With HSE06@PBE, we obtain for the (010) face of GaNbO4 (Cmmm) (6.7 Å film) an electron affinity of 3.63 eV.
With DFT (PBEsol), we obtain for the (100) face of InN3ScY (C2/m) (9.8 Å film) an electron affinity of 2.51 eV.
With DFT (PBEsol), we obtain for the (11-20) surface of LaYO3 (P3m1) (7.6 Å film) an electron affinity of 1.36 eV.
Calculations on a two-dimensional crystal of BiSbTe3 (R3m) (1 layer) with HSE06@PBE (remark: doubtful) yield an electron affinity of 4.07 eV.
With HSE06@PBE, we obtain for the (100) face of AsGa6P5 (C2) (5.9 Å film) an electron affinity of 4.69 eV.
With HSE06@PBE, we obtain for the (010) surface of Li3Al2GaO6 (C2/m) (8.5 Å film) an electron affinity of 2.22 eV.
Calculations on the (100) face of beta-AlGaO3 (5.8 Å film) with PBE+D3 yield an electron affinity of 3.76 eV.
Calculations on the (11-20) face of BGaN2 (P3m1) (4.3 Å film) with r2SCAN meta-GGA yield an electron affinity of 3.51 eV.
Calculations on the (010) face of BS3Tl (P21/c) (11.8 Å film) with DFT-LDA yield an electron affinity of 3.16 eV.
Calculations on the (100) face of ordered Ge0.5Si0.5O2 (Cmmm) (15.3 Å film) with r2SCAN meta-GGA yield an electron affinity of 4.67 eV.
With DFT-LDA, we obtain for the (100) face of ClIn (Cmcm) (6.4 Å film) an electron affinity of 3.63 eV.
Calculations on the (101) face of Bi2O2Se (I4/mmm) (7.5 Å film) with DFT-LDA yield an electron affinity of 3.28 eV.
With DFT (PBEsol), we obtain for the (010) face of ordered Hf0.5Ti0.5Se2 (Pc) (12.9 Å film) an electron affinity of 5.19 eV.
Calculations on the (11-20) face of HgMg2Te4Zn (R3m) (4.6 Å film) with RPBE yield an electron affinity of 3.01 eV.
Calculations on the (010) surface of GaAl2P2As (Imm2) (9.8 Å film) with r2SCAN meta-GGA yield an electron affinity of 4.46 eV.
With HSE06@PBE, we obtain for a sheet of 1T-HfSe2 (P-3m1) (3 layers) an electron affinity of 4.73 eV.
Calculations on the (11-20) face of ordered In0.5Ga0.5Sb (P3m1) (9.1 Å film) with HSE06 hybrid DFT yield an electron affinity of 3.65 eV.
With revPBE, we obtain for the (0001) face of alpha-Ga2O3 (9.1 Å film) an electron affinity of 3.99 eV. When Ga2O3 (C2/m) is measured, the electron affinity is 4 eV (approximate).
With HSE06 hybrid DFT, we obtain for a two-dimensional crystal of GeTe an electron affinity of 3.21 eV.
Calculations on a two-dimensional crystal of Bi2SSb2Se2Te3 with PW91 (remark: doubtful) yield an electron affinity of 4.77 eV.
Calculations on the (001) face of alpha-cristobalite O2Si (P41212) (7.1 Å film) with r2SCAN+D4 yield an electron affinity of 4.34 eV. Experiment gives O2Si (amorphous) an electron affinity of 0.9 eV (298 K).
Calculations on the (110) surface of Li3As (Fm-3m) (19.5 Å film) with DFT (PBE) yield an electron affinity of 2.74 eV.
With rev-vdW-DF2, we obtain for a two-dimensional crystal of ordered Sn0.5Ge0.5Se (Pmc21) (1 layer) (remark: doubtful) an electron affinity of 3.85 eV.
Calculations on the (001) face of ordered Ge0.4Si0.6 (C2/m) (10.6 Å film, hydrogen-capped) with HSE06@PBE yield an electron affinity of 3.33 eV.
With SCAN, we obtain for the (10-10) face of wurtzite AlSb (15.1 Å film) an electron affinity of 3.85 eV. In experiments on AlSb (zincblende, F-43m), the electron affinity is 3.65 eV.
Calculations on the (10-11) face of BaCd2Sb2 (P-3m1) (3.7 Å film) with DFT-LDA yield an electron affinity of 3.23 eV.
With RPBE, we obtain for the (010) face of Ga2Te3 (Cc) (14.2 Å film) an electron affinity of 4.04 eV.
With DFT-LDA, we obtain for the (11-20) face of ClMg2P (P-6m2) (6.7 Å film) an electron affinity of 3.81 eV.
Calculations on the (11-20) face of CdPbTe2 (R-3m) (6.6 Å film) with DFT (PBEsol) yield an electron affinity of 4.54 eV.
With DFT-LDA, we obtain for the (100) face of CrNbO4 (I-4m2) (7.7 Å film) an electron affinity of 4.99 eV.
Calculations on the (11-20) surface of Al2CTe (R3m) (7.3 Å film) with DFT-LDA yield an electron affinity of 4.12 eV.
Calculations on the (010) surface of Ge2N2O (Cmc21) (5.8 Å film) with WC yield an electron affinity of 4.75 eV.